Computed values

subsurface interstitial O under the Ni-terminated δ-Ni2Si(100) surface, axes b < a < c, the most weakly bound atom of an adsorbed layer of 5.7 O atoms/nm² (3 per cell), with the others left on the surface, most stable site up to 2.15 Å deep by rev-vdW-DF2 (remark: this method missed its lab check on pure metals; reference state: metastable, as a structure with a displaced host atom lies lower) -> energy relative to the adsorbed state O* 1.19 eV
decomposition of surface-bound Mo(CH₂CHCH₂)₄ to surface-bound Mo(CH₂CHCH₂)₃(CH₂CHCH) and hydrogen adatom on Mo(110) by harmonic transition-state theory on optB88-vdW//rev-vdW-DF2 (remark: the same calculation in rev-vdW-DF2 missed its lab check on barriers; the barrier may be too low, as DFT didn't follow the whole path) -> base-10 logarithm of the forward reaction rate constant in s⁻¹ at 200 °C 7.1, base-10 logarithm of the forward reaction rate constant in s⁻¹ at 300 °C 8.1, base-10 logarithm of the forward reaction rate constant in s⁻¹ at 400 °C 8.8, log10 of the reverse reaction rate per site in s⁻¹ at unit coverages and 300 °C -28.0, reactive sticking coefficient at 300 °C (log10) 0.0
surface reaction HCOOH* + Cl* ⟶ HCOO* + HCl* on the W(110) slab by optB88-vdW//rev-vdW-DF2 (remark: the same calculation in rev-vdW-DF2 missed its lab check; a lower path, on which other bonds change too, may exist) -> transition-state energy relative to the separately adsorbed reactants 1.46 eV
TiO₂ in its rutile form, (101) film strained 25% of the way to the lattice of SnO2, space group P21/c, the ideal rutile cell's axes by DFT-LDA (remark: the same calculation in PBEsol on the r2SCAN+rVV10 structure missed its lab check; its symmetry isn't settled) -> aa component of the electronic dielectric tensor 7.36, ε_∞ along b 7.37, c-axis electronic dielectric constant 8.96
SiOₓ (amorphous, x = 1.75, cell formula Si₄₀O₇₀), reaction Si-O + NH3 → Si-NH2 + H-O of one molecule with one Si-O bond, at one 1.63 Å bond picked as typical, with the attacked Si bonded to 3 O and 1 Si, and the leaving O to 2 Si at an angle of 144° to the bond by r2SCAN+rVV10 (remark: the glass is a bond-switching model) -> zero-point energy correction to the pre-reaction complex energy (relative to the free gas and the empty glass) 0.06 eV, zero-point correction to E_TS, with the free gas and the empty glass as reference 0.02 eV
cubic silicon (Fd-3m, No. 227), interstitial tantalum atom at a 30° Shockley partial dislocation, Burgers vector 1/6⟨112⟩, line along ⟨110⟩, glide plane (111), core structure: glide set, with its core atoms paired along the line, one defect per 15.4 Å of line by r²SCAN (remark: not checked against measurements) -> ε(+1/0) − E_VBM,bulk at the core 0.37 eV, Fermi level above the bulk VBM at which the defect in the bulk changes between charge states +2 and +1 0.13 eV, Fermi level above the bulk VBM at which the defect in the bulk changes between charge states +1 and 0 0.27 eV, Fermi level above the bulk VBM at which the defect in the bulk changes between charge states 0 and -1 0.65 eV
Σ21 (541)[-111] symmetric tilt grain boundary in rock-salt TiN by LAK + Landauer transport (remark: the same calculation in r2SCAN missed its lab check on pure metals' clean boundaries) -> AR 0.797 fΩ m², mean electron reflectance 50.3 %, conductance per area from the Landauer formula 0.6312 ×10¹⁵ S/m²
surface reaction SiF₃_ads → SiF₂_ads + F_ads on C54-type TiSi₂(131) terminated by both Si and Ti atoms (axis convention a < b < c) by r2SCAN+rVV10//rev-vdW-DF2 (remark: the same calculation in rev-vdW-DF2 missed its lab check) -> energy barrier for the surface reaction from the adsorbed initial state 0.19 eV
amorphous mixed oxide of indium, gallium and zinc in the atomic proportions 1:3:2, Zn atom (bonded to 4 O and 1 H; to 5 O without the defect; 2.07 Å from the defect) at an O vacancy holding one H (charge +1; as H on metal; the missing O was bonded to 1 Ga and 3 Zn; nearest metals Ga at 1.7 Å, Zn at 2.1 Å, Zn at 2.1 Å, Zn at 2.3 Å and Ga at 3.0 Å) by r²SCAN (remark: such values missed their lab check; a learned potential made the glass; the sign means little, as η is near 1) -> ⁶⁷Zn quadrupole coupling constant (C_Q) 22.3 MHz, EFG asymmetry parameter η 0.98
bare Mo(110) versus 4H-SiC(0001), with one H on each top Si atom, initial uptake of MoO2Cl2 after the inhibitor (dimethylamino)trimethylsilane (100 Pa; a layer with a one-molecule gap in each cell wherever it stays), precursor at 10 Pa by transition-state theory on optB88-vdW//r2SCAN+rVV10 (no better than guessing on published processes) (remark: r2SCAN+rVV10 missed its lab check on sticking probabilities; first steps on ideal surfaces, not a film's selectivity; this approach missed its lab check on selectivity; uptake on Mo(110) may be too high) -> log10 of the uptake rate on Mo(110) over that on H-terminated SiC (250 °C) 12.9
oxygen vacancy in amorphous In–Ga–Zn–O (In:Ga:Zn = 1:2:1), 171-atom sample no. 4 by DD-PBE0 (remark: a learned potential made the glass; not checked against measurements) -> E_C − ε(+2/0) with each charge state at its lowest-energy site 0.10 eV
clean ruthenium (0001) surface, reaction Ru(EtCp)2 → C14H17Ru* + H* (by C-H scission; Ru(EtCp)2 = bis(ethylcyclopentadienyl)ruthenium) at a full inhibitor layer of diethyl sulfide (bound by Et2S → C2H5S* + C2H5*; 2.5 per nm²), 1.57 nm² cell, gas at 10 Pa by transition-state theory on optB88-vdW//r2SCAN+rVV10 (remark: not checked against measurements; an unconfirmed saddle; the inhibitors move aside, over an unknown barrier; with estimated vibrations) -> Arrhenius activation energy of the reaction from the adsorbed state at 250 °C 1.17 eV, log k (base 10, k in s⁻¹) for the surface reaction from the adsorbed state at 250 °C 1.6, log10 of the rate constant of the reverse reaction in s⁻¹ at 250 °C 10.6, log10 of the reaction probability at 250 °C -7.9
the reaction CHC* → C2* + H* on Si-terminated hexagonal MoSi2(10-11) by r2SCAN+rVV10//rev-vdW-DF2 (remark: the same calculation in rev-vdW-DF2 missed its lab check; the barrier may be too low, as DFT didn't follow the whole path) -> energy barrier for the surface reaction from the adsorbed initial state 1.89 eV
AlN in the flat-layer P6_3/mmc-type hexagonal structure (planarity imposed), 33.3% of cation sites occupied by Gd, clamped to the wurtzite phase's (0001) plane at 0% biaxial strain, one quasi-random Al32Gd16N48 cell by r2SCAN+rVV10 -> effective coordination number of aluminum 3.5, mean interatomic distance from Al to its bonded neighbors 1.854 Å, effective coordination number of gadolinium 4.1, mean interatomic distance from Gd to its bonded neighbors 2.227 Å, effective coordination number of nitrogen 2.8, mean interatomic distance from N to its bonded neighbors 1.885 Å
amorphous mixed oxide of indium, gallium and zinc in the atomic proportions 2:1:3, Zn atom (bonded to 4 O; 3.88 Å from the defect) at an O vacancy holding one H (charge +1; as H on metal; the missing O was bonded to 1 In, 1 Ga and 2 Zn; nearest metals Ga at 1.8 Å, Zn at 2.0 Å, Zn at 2.4 Å, In at 2.6 Å and Zn at 3.5 Å) by LAK on r2SCAN geometries (remark: such values missed their lab check; a learned potential made the glass) -> ⁶⁷Zn quadrupole coupling constant (C_Q) 30.2 MHz
monoclinic hafnium oxide, Hf interstitial, in its lowest form at each charge by r²SCAN (remark: not checked against measurements) -> minimum principal component of the elastic dipole tensor, charge state +2, Fermi level at the valence band maximum (positive for expansion) 9.6 eV, intermediate principal double-force moment of the defect (elastic dipole, positive = expansive), charge +2, Fermi level at the top of the valence band 22.6 eV, maximum eigenvalue of the elastic dipole tensor P_ij for q = +2 and E_F = E_VBM (positive = expansive) 26.2 eV
CdTe (F-43m), extrinsic stacking fault on (111) by HSE06 on r2SCAN geometries -> electron potential-energy step across the fault, towards the cation face 0.017 eV
gaseous SiBr⁻, triplet, anion of: bromosilylidyne radical by PBE0-D3(BJ)//ωB97X-D3(BJ) (remark: the singlet is spin-contaminated, so the true gap is probably about twice this) -> electronic energy of the singlet state with respect to the triplet state 0.21 eV
OH-terminated anatase TiO₂(001) (4.7 terminal OH nm⁻²), O atom (in C9H21O6Ti; bonded to 2 O) of the adsorbed product of the step O-Ti(OiPr)3* + O3 → O-Ti(OiPr)2(OCMe2-OOOH)* (earlier: Ti(OiPr)4 binds at O-H and loses OiPr as iPrOH), coverage 0.78 per nm² by r2SCAN on r2SCAN+rVV10 geometries (remark: the real surface's full reconstruction is left out; the product may have lower forms) -> initial-state Bader charge of O (no core hole) -0.06 e
Si–O bond-breaking reaction of water with Si(OSiH₃)₂F-OSiH₃ (a cluster mimicking SiO₂) promoted by aqueous ethane-1,2-diamine, 3 further explicit waters, etchant at 1 mol/L, associative path by r2SCAN-D4/SMD//B3LYP-D4 (remark: this method missed its lab check) -> free energy of activation ΔG_act (25 °C, max. rise from reactants or any prior minimum) 41.3 kJ mol⁻¹, log10(k_Eyring/s⁻¹) per bond at 25 °C with 1 mol/L etchant 5.6
isolated slab of 6 cation layers cleaved from bulk α-Ga₂O₃ (corundum, R-3c) along the (01-12) plane, indexed on a 5.0 × 5.0 × 13.4 Å cell, bare by one-shot HSE06 on r2SCAN+rVV10 orbitals and geometries (remark: this method missed its lab check; the k-mesh can miss a band edge) -> ionisation energy I from bulk E_v (mean of top and bottom faces) 8.04 eV
CH2CH adsorbed on Si-terminated ZrSi2(021) (axes c < a < b) by rev-vdW-DF2 -> net charge of the adsorbed species by Bader analysis -0.87 e, adsorbate-induced work function change, one adsorbate per 0.92 nm² -0.35 eV, wavenumber of the stiffest harmonic adsorbate mode 3100 cm^-1
surface decomposition of SiF₃* to SiF₂* + F* on the Si termination of NiSi₂(111) by r2SCAN+rVV10//rev-vdW-DF2 (remark: not checked against measurements) -> ΔE_rxn (species adsorbed separately) 0.45 eV
SiF₂CH₃* ⟶ SiFCH₃* + F* at the Si-terminated (011) facet of IrSi (lattice constants b < a < c) by RPBE//rev-vdW-DF2 -> energy barrier for the surface reaction from the adsorbed initial state 0.11 eV